Computed values

crystal  method  remark  minimum adsorbate–surface O–Mo distance [Å]  minimum adsorbate–surface C–Mo distance [Å]  d_O–C of the adsorbed species [Å]  max. C-C bond length (adsorbate) [Å]
cyclo-CCHCH(O)CHCHCH adsorbed on Mo(110)  rev-vdW-DF2  some starts fell apart, so it may be short-lived  2.10  2.17  1.50  1.52